DFT results

DFT-r2SCAN run on Hf6BC5 (C2/m) finished: net moment = 0.00 μB per atom
DFT-PBEsol run on BRe (P6̄m2, #187) finished: net moment = 0.00 μB per atom
DFT-r2SCAN run on orthorhombic Ge₅Y₃ finished: shear modulus = 46 GPa, Young's modulus = 116 GPa
Boltzmann transport in two models of scattering (r2SCAN's bands fitted to HSE06's, with spin-orbit coupling) run on Na₂PbSn₄Zn (P1, #1), temperature: 600, bands: hse06, doping: 19 finished: two-signed Seebeck coefficient at 600 K = 13 μV/K
r2SCAN+rVV10 run on AsB₂P(103) surface (P4̄m2, #115) (remark: may be polar) finished: surface energy = 2.07 J/m²
DFT-r2SCAN run on AuBa₆Ir (Fdd2, #43) finished: shear modulus = 6 GPa, Young's modulus = 15 GPa
DFT-r2SCAN run on Be₃C₄Mg₂W(202̄1) surface (P3̄m1, #164) finished: surface energy = 1.53 J/m²
r2SCAN+rVV10 run on ScTa2S6 (P-31m) finished: net moment = 0.11 μB per atom